reaction MoCp(CO)2(NO)(g) + 1/9 NH3(g) → Mo(s) + 5/6 CpH(g) + 17/6 CO(g) + 5/9 N2(g) + 1/6 H2O(g)
functional: ωB97M(2) with measured sublimation enthalpies
remark: the same calculation in ωB97M-V missed its lab check
ΔH(298 K) of reaction: 0.19 eV

reaction CoCp2(g) → Co(s) + 5/3 C6H6(g)
functional: ωB97M-V with measured sublimation enthalpies
remark: this method missed its lab check
ΔH(298 K) of reaction: -2.13 eV

reaction Rh(EtCp)(chd)(g) + 7/2 N2H4(g) → Rh(s) + C6H6(g) + 7 HCN(g) + 9 H2(g), chd: 1,3-cyclohexadiene
functional: ωB97M-V with measured sublimation enthalpies
remark: this method missed its lab check
ΔH(298 K) of reaction: 5.64 eV

reaction Ti(N(CH3)2)3Cp(g) + 2 SiH2Cl2(g) → TiSi2(s) + CpH(g) + 3 CH3NCH2(g) + H2(g) + 4 HCl(g)
functional: ωB97M-V with measured sublimation enthalpies and rev-vdW-DF2's formation energy of the solid
remark: this method missed its lab check
ΔH(298 K) of reaction: 6.02 eV

deposition of MoSi2(s) from MoF6(g) and 21/2 SiH2Cl2(g) releasing 3/2 SiF4(g), 7 SiHCl3(g) and 7 H2(g)
functional: CCSD(T) with measured sublimation enthalpies and rev-vdW-DF2's formation energy of the solid
ΔH(298 K) of reaction: -11.54 eV

reaction Cu(hfac)(cod)(g) + 8/3 NH3(g) → Cu(s) + cod(g) + 3/2 C2H2(g) + 2 CO(g) + 4/3 N2(g) + 6 HF(g), cod: 1,5-cyclooctadiene, hfac: hexafluoroacetylacetonate
functional: ωB97M(2) with measured sublimation enthalpies
remark: the same calculation in ωB97M-V missed its lab check
ΔH(298 K) of reaction: 2.91 eV